Simulation summary

TaNbO₅ (space group Pm)
functional: r2SCAN
volume: 13.8 Å³/atom

Co₆TaGeSi (space group P6̄), spins antiparallel between neighbouring (0001) planes
functional: PBEsol
volume: 11.4 Å³/atom

zinc-blende Si₀.₅Ge₀.₅, biaxial ε_∥ = +1.2%, (110) plane
functional: Tersoff (force field)
volume: 21.6 Å³/atom

GaSn (space group P6₃/mmc)
functional: WC
volume: 24.1 Å³/atom